First-principles data

We ran r2SCAN on HSE06 geometries on a Sr–vacancy defect pair (Sr_Hf–V_O) in ordered Hf0.5Zr0.5O2 (Pc, #7) (polar orthorhombic phase, Hf and Zr in alternate (001) planes, charge -1, spin 1/2, on the O site with 2 Hf and 1 Zr at a mean 2.11 Å, about C1 symmetry, nucleus: Zr with 7 O at 2.04 to 2.27 Å, 3.53 Å from the atom with the most spin) (remark: the isotropic part is numerically unsure by about 3 MHz; the isotropic part lacks core polarization; in a test radical the isotropic part was over 25% off the all-electron value) and found that its isotropic ⁹¹Zr hyperfine coupling a is -13.6 MHz.
We ran PBEsol on r2SCAN+rVV10 geometries on a shorted capacitor of polar (Pca21) Hf0.5Zr0.5O2 (001) on Ti-ended TiN(111) and under Nb-ended NbN(111) (8 cation planes thick, ordered alloy, rock-salt TiN and rock-salt NbN strained to fit the film, abrupt single-domain model, polarization counted from cubic fluorite, polarized toward the top interface) (remark: the same calculation in HSE06 missed its lab check; an electrode reconstructed; a band edge may be pinned at the Fermi level; electrons in the film probably pin an interface's barrier) and found that its electron barrier (interface that the polarization points away from) is 0.71 eV, its electron barrier (interface that the polarization points toward) is 0.30 eV, its hole barrier (interface that the polarization points away from) is 3.31 eV and its hole barrier (interface that the polarization points toward) is 3.72 eV.
When the reaction of NbH3Cl2 with H2 to form NbH4Cl and HCl in the gas phase is calculated with PBE0-D3(BJ)//ωB97X-D3(BJ) (remark: the same calculation in ωB97M-V missed its lab check on transition metals' reaction enthalpies), the reaction enthalpy at 298 K is 198.8 kJ/mol.
When HfCp(NMe2)3 adsorbed on α-cristobalite SiO2(101) with 4.9 F per nm² (coverage 0.61 per nm², intact) is calculated with r2SCAN+rVV10, the shortest nonbonded distance from adsorbate Hf to surface F is 3.47 Å, the largest change in Hf-C bond length on adsorption is -0.050 Å and the largest change in Hf-N bond length on adsorption is 0.021 Å.
We ran harmonic transition-state theory on RPBE//rev-vdW-DF2 on the decomposition of surface-bound CH3CH to surface-bound CH3 and CH on aluminum-terminated Ni2Al3(10-11) and found that its log10 of the forward rate constant in s⁻¹ (200 °C) is -3.7, its log10 of the forward rate constant in s⁻¹ (300 °C) is -0.6, its log10 of the forward rate constant in s⁻¹ (400 °C) is 1.5 and its log10 of the backward rate constant in s⁻¹ (300 °C, per site at unit coverages) is -10.0.
When an O atom (bonded to 2 Ga and 1 Zn; 3.51 Å from the defect) at interstitial H (charge -1; as H on metal; nearest metals In at 1.8 Å, Zn at 2.5 Å, Ga at 2.9 Å, In at 3.1 Å and Ga at 3.1 Å) in non-crystalline InGaZnO4 formed by cooling at 3 kelvin per picosecond is calculated with HSE06 on r2SCAN geometries (remark: such values missed their lab check; a learned potential made the glass; usually not the lowest form at this charge; includes a lasting rearrangement of the glass), the quadrupole coupling C_Q of ¹⁷O is 5.59 MHz.
When a Zn atom (neighbours O at 1.87, 1.94 and 1.96 Å; nearest metal Zn at 2.85 Å; 2.32 Å from the defect) at interstitial H (charge +1; as a hydroxyl; nearest metals Zn at 2.3 Å, Zn at 2.3 Å, Ga at 2.4 Å, Zn at 2.5 Å and Ga at 3.0 Å) in amorphous oxide of Ga and Zn in the atomic ratio 1:1 is calculated with LAK on r2SCAN geometries (remark: such values missed their lab check; a learned potential made the glass), the quadrupole coupling C_Q of ⁶⁷Zn is 50.7 MHz and the field-gradient asymmetry η is 0.55.
When Al/Rh(110) (single adatom) is calculated with transition-state theory on RPBE with PBEsol's prefactor (remark: the same calculation in r2SCAN+rVV10 missed its lab check on barriers), the rate per path of hopping in the second easiest direction (25 °C) is 2.9e-10 s⁻¹, the rate per path of hopping in the second easiest direction (100 °C) is 8.3e-06 s⁻¹, the rate per path of hopping in the second easiest direction (250 °C) is 1.0 s⁻¹ and the rate per path of hopping in the second easiest direction (400 °C) is 670 s⁻¹.
We ran ωB97X-D3(BJ) on the gas-phase abstraction Ti(CH3)2Cp2 + NH2 → Ti(CH2)(CH3)Cp2 + NH3 and found that its Hirshfeld charge on the Ti in the first product is 0.31 e, its N-H distance (new bond in the second product) is 1.01 Å, its N-H Mayer bond order (new bond in the second product) is 1.00 and its Hirshfeld charge on the N in the second product is -0.33 e.
We ran r²SCAN on an O atom (bonded to 1 In, 1 Ga and 2 Zn; 3.55 Å from the defect) at an O vacancy holding two H (charge 0; as two H on metals; the missing O was bonded to 2 In, 1 Ga and 1 Zn; nearest metals Zn at 1.7 Å, Ga at 2.0 Å, In at 2.8 Å, In at 2.8 Å and In at 3.2 Å) in amorphous In-Ga-Zn oxide (In:Ga:Zn = 3:2:1) (remark: not checked against measurements; a learned potential made the glass; includes a lasting rearrangement of the glass; with the core hole its sign may differ) and found that its initial-state O 1s binding-energy shift (relative to its element's mean in the defect-free film) is 0.10 eV and its initial-state O 1s binding-energy shift (relative to the same atom without the defect) is -0.11 eV.
When S on Si's site next to Sn on Si's site in diamond cubic Si (Fd-3m) (charge +1, spin 1/2, about C3v symmetry, nucleus: Si with 4 Si at 2.36 Å, 5.85 Å from the atom with the most spin, mean of 3 alike) is calculated with HSE06 (remark: probably depends on the cell's size; the isotropic part lacks core polarization), the principal ²⁹Si hyperfine value (smallest in size) is -12.9 MHz, the principal ²⁹Si hyperfine value (middle in size) is -12.9 MHz and the principal ²⁹Si hyperfine value (largest in size) is -14.0 MHz.
When the reaction Ir(MeCp)(chd)* → Ir(cyclo[C(CH2)CHCHCHCH])(chd)* + H* on Ir(211) precovered with 7.7 CO per nm² (1.82 nm² cell, chd: 1,3-cyclohexadiene) is calculated with RPBE//rev-vdW-DF2 (remark: it binds differently on the clean surface), the energy of the transition state less that on the clean surface, both relative to the gas is 4.63 eV.